DFT results

| compound | space group | theory | remark | formation energy [eV per atom] |
|---|---|---|---|---|
| NbWS3Se | P3m1 | DFT (PBEsol) | doubtful: it includes the strain energy of another functional's geometry | -0.9 |
| Ca4Zr3PbO12 | Im-3m | MACE-MPA-0 (machine-learned potential) | - | -2.8 |
| NaAuO2 | C2/m | DFT (PBEsol) | - | -0.8 |
| CaAuAs | P63mc | DFT (PBEsol) | - | -0.9 |